Computed values

1. MgCrV(PO4)2F2 [P-1]: r2SCAN+U vib. free energy (50 K) 88 meV atom⁻¹, vib. free energy (100 K) 87 meV atom⁻¹, vib. free energy (200 K) 81 meV atom⁻¹, vib. free energy (298 K) 68 meV atom⁻¹, vib. free energy (600 K) -3 meV atom⁻¹, vib. free energy (1000 K) -148 meV atom⁻¹
2. Hg2ZnTe3 [Cc]: HSE06 + SOC intrinsic σ/τ at 300 K 0.00070 ×10¹⁸ per Ω m s, intrinsic σ/τ at 600 K 0.069 ×10¹⁸ per Ω m s, intrinsic σ/τ at 900 K 0.38 ×10¹⁸ per Ω m s
3. GaAl4Sb5 [Imm2], T = 600 K: r2SCAN+rVV10 lattice thermal conductivity κL of an individual 100 nm crystallite along the a axis 7.0 W/m·K, grain-interior phonon thermal conductivity parallel to b at 100 nm grain size 4.5 W/m·K, phonon thermal conductivity in the c direction inside one 100 nm grain 5.6 W/m·K
4. GaPSe2S2 [P1]: r2SCAN+rVV10 and r2SCAN (remark: signs depend on the cell's orientation) d11 coefficient -2.6 pC/N, d12 coefficient -2.1 pC/N, d13 coefficient 2.5 pC/N, d14 coefficient -1.4 pC/N, d15 coefficient 1.2 pC/N, d16 coefficient -1.0 pC/N
5. TlYSe2 [R-3m]: r2SCAN+rVV10 and r2SCAN wavenumber of the most intense Raman band 165 cm⁻¹, % of total integrated Raman intensity in the dominant peak 82, absolute Raman scattering efficiency of the strongest line 570 ×10⁻⁹ per cm per sr, total Raman scattering efficiency S 690 ×10⁻⁹ per cm per sr, Tr(ε∞)/3 7.36
6. RbLuS2 [R-3m], holes: r2SCAN + SOC thermoelectric power (TEP) at 600 K with doping of 1e+18 per cubic centimetre 631 uV/K, thermoelectric power (TEP) at 600 K with doping of 1e+19 per cubic centimetre 434 uV/K, thermoelectric power (TEP) at 600 K with doping of 1e+20 per cubic centimetre 247 uV/K, thermoelectric power (TEP) at 600 K with doping of 1e+21 per cubic centimetre 91 uV/K
7. SrLa3MgAlO8 [Amm2], hole carriers: HSE06 + SOC thermoelectric power (TEP) at 900 K with doping of 1e+18 per cubic centimetre 816 uV/K, thermoelectric power (TEP) at 900 K with doping of 1e+19 per cubic centimetre 618 uV/K, thermoelectric power (TEP) at 900 K with doping of 1e+20 per cubic centimetre 420 uV/K, thermoelectric power (TEP) at 900 K with doping of 1e+21 per cubic centimetre 226 uV/K
8. CaGeO3 perovskite [Pnma]: DFT (r2SCAN) vib. free energy (50 K) 68 meV atom⁻¹, vib. free energy (100 K) 67 meV atom⁻¹, vib. free energy (200 K) 61 meV atom⁻¹, vib. free energy (298 K) 46 meV atom⁻¹, vib. free energy (600 K) -33 meV atom⁻¹, vib. free energy (1000 K) -193 meV atom⁻¹
9. cubic perovskite KTaO3: hybrid DFT (HSE06) ion-clamped dielectric constant 4.53, optical index n 2.13, birefringence δ 0.000, reflectance in the transparent region below the gap 0.130, optical polarizability 8.20 Å³ per formula unit; vs experiment: electronic permittivity 4.592, refractive index 2.216 (single crystal)
10. GaAl3N4 [Cm]: DFT (r2SCAN) max. longitudinal piezo coefficient e 1.24 C m⁻², maximum d33 over all directions 4.1 pC/N, maximum shear piezoelectric response d_shear 5.2 pC/N, absolute value of the hydrostatic piezoelectric charge coefficient 0.5 pC/N, largest longitudinal open-circuit electric field per unit uniaxial stress 45.0 mV m/N, max. thickness-mode k² 4.5 %
11. Hf4AlC3 [P63/mmc]: DFT (r2SCAN) hafnium phonon band centre 155 cm⁻¹, aluminum phonon band centre 205 cm⁻¹, carbon phonon band centre 577 cm⁻¹
12. Y2ZnSe4 [Fd-3m], electrons: HSE06 + SOC thermoelectric power (TEP) at 600 K with doping of 1e+18 per cubic centimetre -390 uV/K, thermoelectric power (TEP) at 600 K with doping of 1e+19 per cubic centimetre -202 uV/K, thermoelectric power (TEP) at 600 K with doping of 1e+20 per cubic centimetre -68 uV/K